Computed values

| Formula | Symmetry | Case | Theory | Remark | Result |
|---|---|---|---|---|---|
| Zn7MgSe8 | F-43m | Pd substituting for Zn, ordered alloy, Wyckoff position 4b coordinated by 4 Se atoms at 2.47 Å on average, using elemental reservoirs | r2SCAN with HSE06 band edges | not checked against measurements | formation energy with the Fermi level at midgap 2.52 eV; favoured charge state with the Fermi energy at the middle of the band gap 0.00 e |
| stibnite Sb2S3 | Pnma | Ga substituting for Sb, Wyckoff position 4c, 5-fold coordinated by S, mean distance 2.70 Å, elemental reservoirs | HSE06 | not checked against measurements | formation energy with the Fermi level at midgap -0.60 eV; favoured charge state with the Fermi energy at the middle of the band gap 0.00 e; formation energy at the VBM for charge state 0 -0.60 eV |
| Zn3MgSe4 | P-43m | P substituting for Se, chemically ordered alloy, elemental reservoirs (Δμ_i = 0 for all species) | rev-vdW-DF2 with HSE06 band edges | not checked against measurements | formation energy with the Fermi level at midgap 1.71 eV; favoured charge state with the Fermi energy at the middle of the band gap -1 e |
| ferroelectric NbLiO3 | - | K interstitial, μ_i = μ_i(pure element) for every species | r2SCAN with HSE06 band edges | a lower state may be missing; the guest may have taken a host atom's site; not checked against measurements | formation energy with the Fermi level at midgap -0.42 eV; favoured charge state with the Fermi energy at the middle of the band gap 1 e |